Crystal	Symmetry	System	Theory	Remark	Result	experiment
CdSnO2	-	freestanding sheet	PBE	-	average distance from each atom to its closest neighbor 2.232 angstrom; vertical distance between the top and bottom atoms 1.742 angstrom; a-axis length 4.163 angstrom; mean bond length between the Cd site and its 4 nearest neighbours 2.204 angstrom	-
ordered In0.5Ga0.25Al0.25N	P3m1	-	PET-MAD-S 1.6 (machine-learned potential)	-	ΔE_f -0.54 eV per atom	-
PbSn2SSe2	P-3m1	-3.6% biaxial strain in the (11-20) plane, other dimensions held	PBEsol	doubtful	energy difference ΔE with respect to the unstrained lattice 32.03 meV per atom	-
RuP2	Pnnm	on the lattice of RuAs2	r2SCAN+rVV10	-	computed band-gap energy 0.64 eV	unstrained RuP2 (Pnnm): optical gap 0.8 eV (298 K)
WIrO4	Pmmm	-	PBE	-	atomic volume 11.3 Å^3/atom	-
Ba2MnSnO6	P-3m1	-0.5% uniaxial strain along [0001]	MACE-MPA-0 (machine-learned potential)	-	energy difference ΔE with respect to the unstrained lattice 0.240 meV per atom; uniaxial normal stress (compression negative) -0.974 GPa	-
AgPt7	Fm-3m	-	PET-OMat-S (machine-learned potential)	without LO-TO splitting	highest optical phonon frequency at Γ 205 cm^-1	-
Pd3Cd3Sb2	Pm	-	PBEsol	-	atomic volume 19.2 Å^3/atom	-
Nb2CO	P-6m2	-	LAK	-	DOS near E_F (about ±0.2 eV) 0.085 states/eV per atom	-
Ga2AlAs3	P3m1	-0.75% biaxial strain in the (0001) plane	PBEsol	-	computed E_g (direct) 0.751 eV	-
La2NiSiO6	P4/mmm	at 9 GPa	PBEsol	not the ground state	a-axis length 3.691 angstrom; lattice parameter c 7.586 angstrom; density 7.402 g/cm^3; average distance from each atom to its closest neighbor 1.946 angstrom; smallest first-neighbour distance of nickel 1.845 angstrom; distance from nickel to the furthest atom in its first coordination sphere 1.845 angstrom	-
ordered Hf0.5Zr0.25Ti0.25O2	P-4m2	+2.4% biaxial strain in the (001) plane, other dimensions held	PET-OMAD-S (machine-learned potential)	-	energy difference ΔE with respect to the unstrained lattice 20.04 meV per atom; mean in-plane normal stress in the tension-positive convention 9.514 GPa	-
SiH	P-3m1	-	LDA	-	bulk modulus B 29 GPa	-
FeCo5Pt6	Cmmm	-	EAM (force field)	-	bulk modulus B 232 GPa	-
C	Fd-3m	+3.6% biaxial strain in the (001) plane	PET-MAD-S 1.6 (machine-learned potential)	-	minimum optical phonon frequency ω_min at the Γ point (imaginary modes negative) 1191 cm^-1	-
SrLa2SnO6	R32	-	MACE-MPA-0 (machine-learned potential)	-	ΔE_f -2.71 eV per atom	-